Computed values

Within r²SCAN+rVV10, the (103) surface of SrPd2Bi2 intermetallic in P2_1/m is found to have a work function of 3.89 eV.